DFT results

Formula, Symmetry, Case, Theory, Remark, Result, measured
CaF2-type cobalt disilicide (111), -, 9.3 Å slab, PBE, -, E_vac − EF 5.18 eV, CoSi2 (Fm-3m): work function = 4.55 eV (polycrystal)
TiGeO4, "Pnc2, no. 30", "Bi_Ti, 1/4 substitution", PBE, -, unit-cell parameter a 4.975 Å; unit cell dimension b 4.616 Å; length of lattice vector c 5.539 Å; mean distance between the dopant and its 6 nearest neighbours 2.207 Å; ΔV_atom/V_atom 5.652 %, -
corundum vanadium(III) oxide (0001), -, 7.1 Å slab, PBEsol, doubtful, E_vac − EF 3.51 eV, V2O3 (R-3c): work function = 4.9 eV (photoemission spectroscopy)
Ga3Sc2AlN6 (10-10), "P31m, no. 157", 14.8 Å slab, PBE, doubtful: it includes the strain energy of another functional's geometry, E_surf 1.39 J m⁻², -
MgSiO3, C2/m, "(100) surface, 10.3 Å film", WC, -, valence band maximum below the vacuum level 6.53 eV, -
ordered In0.5Ga0.5S, "R3m, no. 160", "two-dimensional structure, 1 layer thick", PET-MAD-S 1.6 (machine-learned potential), doubtful: it includes the strain energy of another functional's geometry, E_f -0.71 eV atom⁻¹, -
Hf2ZrCN2, Imm2, "(010) surface, 6.8 Å film", PBEsol, -, electronic DOS in a window of about ±0.2 eV centered on the Fermi energy 0.248 states/eV per atom, -
InGaO3, "Cm, no. 8", "neutral Ga_In (6-fold site), 30 atoms/cell", PBE0@PBE, -, calculated widest gap in the density of states around EF 3.589 eV; calculated energy separation between the highest filled and lowest empty states 3.589 eV, "undoped InGaO3 (β-Ga2O3 type, C2/m): band gap = 3.3 eV (approximate)"
LaScSb, I4/mmm, "neutral Sb vacancy, 30-atom cell", PBEsol, -, electronic DOS in a window of about ±0.4 eV centered on the Fermi energy 1.435 states/eV per atom, -
C15 HfZn2, Fd-3m, "neutral Hf vacancy, 24-atom cell", PBE, doubtful, electronic DOS in a window of about ±0.4 eV centered on the Fermi energy 0.706 states/eV per atom, -
alpha-titanium, -, "neutral C_i, 36 atoms/cell", r²SCAN, -, electronic DOS in a window of about ±0.4 eV centered on the Fermi energy 1.006 states/eV per atom, -
ordered Cd0.5Zn0.5Se0.5Te0.5 (11-20), "R3m, no. 160", 6.5 Å slab, r²SCAN, -, electron affinity (EA) 3.73 eV, -